{"formula": "SrAuIn", "sg": "Pnma", "xc": "r2SCAN", "rms vibrational amplitude of Sr in the a direction at 298 K [Å]": 0.110, "square root of the b-axis mean-square displacement of Sr at 298 K [Å]": 0.111, "root-mean-square displacement of strontium along the c axis at 298 K [Å]": 0.114, "rms vibrational amplitude of Au in the a direction at 298 K [Å]": 0.116, "square root of the b-axis mean-square displacement of Au at 298 K [Å]": 0.108, "root-mean-square displacement of gold along the c axis at 298 K [Å]": 0.119}
{"formula": "NaGdSe2", "sg": "R-3m", "xc": "r²SCAN+rVV10", "root-mean-square displacement of sodium along the c axis at 298 K [Å]": 0.126, "rms thermal displacement of Na atoms normal to the c axis at 298 K [Å]": 0.138, "root-mean-square displacement of gadolinium along the c axis at 298 K [Å]": 0.103, "rms thermal displacement of Gd atoms normal to the c axis at 298 K [Å]": 0.081, "root-mean-square displacement of selenium along the c axis at 298 K [Å]": 0.095, "rms thermal displacement of Se atoms normal to the c axis at 298 K [Å]": 0.090}
{"formula": "Cs6CaS4", "sg": "P63mc", "xc": "r²SCAN+rVV10", "root-mean-square displacement of cesium along the c axis at 298 K [Å]": 0.188, "rms thermal displacement of Cs atoms normal to the c axis at 298 K [Å]": 0.170, "root-mean-square displacement of calcium along the c axis at 298 K [Å]": 0.143, "rms thermal displacement of Ca atoms normal to the c axis at 298 K [Å]": 0.129, "root-mean-square displacement of sulfur along the c axis at 298 K [Å]": 0.165, "rms thermal displacement of S atoms normal to the c axis at 298 K [Å]": 0.152}
{"formula": "MnCr2Se3S", "sg": "Cm", "xc": "r2SCAN", "rms vibrational amplitude of Mn in the a direction at 298 K [Å]": 0.090, "square root of the b-axis mean-square displacement of Mn at 298 K [Å]": 0.107, "root-mean-square displacement of manganese along the c axis at 298 K [Å]": 0.110, "rms vibrational amplitude of Cr in the a direction at 298 K [Å]": 0.081, "square root of the b-axis mean-square displacement of Cr at 298 K [Å]": 0.075, "root-mean-square displacement of chromium along the c axis at 298 K [Å]": 0.075}
{"formula": "Sr3Al2SnO9", "sg": "P-3m1", "xc": "r2SCAN", "root-mean-square displacement of oxygen along the c axis at 298 K [Å]": 0.089, "rms thermal displacement of O atoms normal to the c axis at 298 K [Å]": 0.088}
{"formula": "Er2OS2", "sg": "P21/c", "xc": "r2SCAN", "rms vibrational amplitude of Er in the a direction at 298 K [Å]": 0.075, "square root of the b-axis mean-square displacement of Er at 298 K [Å]": 0.073, "root-mean-square displacement of erbium along the c axis at 298 K [Å]": 0.074, "rms vibrational amplitude of O in the a direction at 298 K [Å]": 0.076, "square root of the b-axis mean-square displacement of O at 298 K [Å]": 0.076, "root-mean-square displacement of oxygen along the c axis at 298 K [Å]": 0.077}
{"formula": "Ba2CaF6", "sg": "Immm", "xc": "r2SCAN", "rms vibrational amplitude of Ba in the a direction at 298 K [Å]": 0.091, "square root of the b-axis mean-square displacement of Ba at 298 K [Å]": 0.089, "root-mean-square displacement of barium along the c axis at 298 K [Å]": 0.089, "rms vibrational amplitude of Ca in the a direction at 298 K [Å]": 0.114, "square root of the b-axis mean-square displacement of Ca at 298 K [Å]": 0.100, "root-mean-square displacement of calcium along the c axis at 298 K [Å]": 0.086}
{"formula": "Sr4CrTaO8", "sg": "Cmmm", "xc": "r²SCAN+U", "rms vibrational amplitude of Sr in the a direction at 298 K [Å]": 0.087, "square root of the b-axis mean-square displacement of Sr at 298 K [Å]": 0.067, "root-mean-square displacement of strontium along the c axis at 298 K [Å]": 0.087, "rms vibrational amplitude of Cr in the a direction at 298 K [Å]": 0.051, "square root of the b-axis mean-square displacement of Cr at 298 K [Å]": 0.063, "root-mean-square displacement of chromium along the c axis at 298 K [Å]": 0.051}
{"formula": "CoO", "sg": "R-3m", "xc": "r²SCAN+U", "root-mean-square displacement of cobalt along the c axis at 298 K [Å]": 0.069, "rms thermal displacement of Co atoms normal to the c axis at 298 K [Å]": 0.066, "root-mean-square displacement of oxygen along the c axis at 298 K [Å]": 0.075, "rms thermal displacement of O atoms normal to the c axis at 298 K [Å]": 0.075}
{"formula": "Bi4O7", "sg": "P-1", "xc": "r2SCAN", "rms vibrational amplitude of Bi in the a direction at 298 K [Å]": 0.081, "square root of the b-axis mean-square displacement of Bi at 298 K [Å]": 0.091, "root-mean-square displacement of bismuth along the c axis at 298 K [Å]": 0.085, "rms vibrational amplitude of O in the a direction at 298 K [Å]": 0.114, "square root of the b-axis mean-square displacement of O at 298 K [Å]": 0.120, "root-mean-square displacement of oxygen along the c axis at 298 K [Å]": 0.104}
{"formula": "Cr2VSe4", "sg": "C2/m", "xc": "r2SCAN", "rms vibrational amplitude of Se in the a direction at 298 K [Å]": 0.082, "square root of the b-axis mean-square displacement of Se at 298 K [Å]": 0.078, "root-mean-square displacement of selenium along the c axis at 298 K [Å]": 0.079}
{"formula": "BaGeOF4", "sg": "Pbcm", "xc": "r2SCAN", "rms vibrational amplitude of Ba in the a direction at 298 K [Å]": 0.099, "square root of the b-axis mean-square displacement of Ba at 298 K [Å]": 0.086, "root-mean-square displacement of barium along the c axis at 298 K [Å]": 0.095, "rms vibrational amplitude of Ge in the a direction at 298 K [Å]": 0.084, "square root of the b-axis mean-square displacement of Ge at 298 K [Å]": 0.070, "root-mean-square displacement of germanium along the c axis at 298 K [Å]": 0.073}